{"compound": "cubic HfO2", "space_group": "Fm-3m, No. 225", "method": "PBEsol", "lowest optical phonon at the zone centre (negative if imaginary) [cm⁻¹]": 236.3}
{"compound": "Cu8PtCo2", "space_group": "C2/m, No. 12", "method": "MACE-MPA-0 (machine-learned potential)", "lowest optical phonon at the zone centre (negative if imaginary) [cm⁻¹]": 94.67}
{"compound": "C20H14N2S6", "space_group": "P2_1/c, No. 14", "method": "HSE06+D3(BJ)", "lowest optical phonon at the zone centre (negative if imaginary) [cm⁻¹]": 28.66}
{"compound": "B4Al3Sb4As3", "space_group": "Imm2, No. 44", "method": "PET-OMat-S (machine-learned potential)", "lowest optical phonon at the zone centre (negative if imaginary) [cm⁻¹]": 38.62}